Computed values

Calculations on the etch step (*N)2(*NH)SiF + HF(g) + H2O(g) → (*N)2SiF2···*NH2 + H2O(g) (HF adding across the Si-N back bond (to *NH), with H2O as the proton's relay; biaxially strained by -2%) on β-Si3N4(0001) with 6.0 NH2 and 6.0 NH per nm² (1.44 nm² cell) with r2SCAN+rVV10 yield an energy of the highest occupied state of the initial slab, referenced to vacuum of -4.36 eV and a slab LUMO energy vs. vacuum before the reaction step of -0.57 eV.
Calculations on the etch step (*O)2SiF2 + HF(g) + H2O(g) → (*O)SiF3 + *OH + H2O(g) (HF breaking the Si-O back bond, with H2O as the proton's relay; once the site has reacted with 1 HF) on amorphous SiO2 with 1.4 free OH per nm² (at the Si that starts bonded to F at 1.58, F at 1.58, O at 1.59 and O at 1.61 Å, whose 1.61 Å bond breaks, 1.45 nm² cell) with r2SCAN+rVV10 (remark: one patch of a glass that a learned potential made; one site of one small amorphous model; the surface is metastable, as it has a lower form) yield an energy of the highest occupied state of the initial slab, referenced to vacuum of -8.19 eV and a slab LUMO energy vs. vacuum before the reaction step of -2.19 eV.
With r2SCAN+rVV10, we obtain for the reaction AlCl3 → AlCl2* + Cl* (dissociative adsorption) on bare Si(100)-p(2×2) with buckled dimers (cell area 1.18 nm²) (remark: its k-points omit Γ, so the gap may be too wide) an energy of the slab's highest occupied state with respect to vacuum prior to reaction of -5.35 eV and an energy of the slab's lowest unoccupied state relative to the vacuum level before reaction of -4.90 eV.
Calculations on the etch step ClF3(g) → ClF (near the surface, with no covalent bond to it) + F (on 1 Ge) + F (on 1 Si) (ClF3 breaking its Cl-F bond) on bare Si₀.₅Ge₀.₅(100) with buckled dimers (p(2×2)) (cell area 1.22 nm²) with r2SCAN+rVV10 (remark: its k-points omit Γ, so the gap may be too wide; one random arrangement of the alloy) yield an energy of the highest occupied state of the initial slab, referenced to vacuum of -5.29 eV and a slab LUMO energy vs. vacuum before the reaction step of -4.72 eV.